ScNi8Au3 (space group R3m, #160), neutral V_Au (next to 1 Au, 12 Ni and 3 Sc), 36-atom cell by HISS -> density of states within about 0.4 eV of the Fermi energy 0.477 states/eV per atom
Ca3Pd2 (space group P4/mbm, #127), neutral V_Ca (4-fold site), 30-atom cell, Pd-rich by PBEsol -> E_f 0.59 eV
Co2PtNi4 (space group Imm2), (010) surface, 8.7 Å film by PBEsol -> work function φ 4.99 eV
(010)-oriented CaIn2SnBi2 surface (space group Pmc2_1, #26), 10.7 Å film by r2SCAN (remark: doubtful: this method may have relaxed the cell to another structure than the given one) -> density of states within about 0.2 eV of the Fermi energy 0.208 states/eV per atom
(010)-oriented Cu2CdIn2Se5 surface (space group Cm, #8), 8.3 Å film by r2SCAN -> average nearest-neighbor distance ⟨dNN⟩ 2.456 Å, distance between the top and bottom atomic planes of the slab 7.006 Å, minimum distance between any two atoms 2.349 Å
(11-20)-oriented CoAs2O6 surface (space group P-31m, #162), 4.8 Å film by HSE06 (remark: not the ground state) -> maximum site-projected spin moment 2.664 μ_B
FeCuBi2O6 (space group R3, #146), neutral V_Bi (site 2 of 2), 40-atom cell, from the pure elements by r2SCAN+rVV10 (remark: not the ground state; doubtful: it includes the strain energy of another functional's geometry) -> E_f 6.19 eV
Hf8Ni4AsP3 (space group Cm, #8) by MACE-MPA-0 (machine-learned potential) -> shear sound speed (polycrystalline) 2.580 km/s, Debye temperature from elastic constants 337.1 K
HfPo (space group Fm-3m, #225) by r2SCAN -> lattice constant a 6.006 Å, volumetric mass density 11.88 g/cm³, average nearest-neighbor distance ⟨dNN⟩ 3.003 Å, minimum distance between any two atoms 3.003 Å
YNb2B6 (space group P6/mmm, #191) by PBEsol+DMFT -> max. long-lived d moment (PM state) 0.000 μ_B, instantaneous d-shell moment (maximum over sites) 1.677 μ_B, m*/m_band 1.059
CsSrBiBr6 (space group P312), (11-20) surface, 7.6 Å film by HSE06 -> computed direct band gap 4.396 eV
MgSc2Sn (space group P4/mmm), Cd substituting for Sn, 1 in 8 by HSE06 -> density of states within about 0.4 eV of the Fermi energy 0.724 states/eV per atom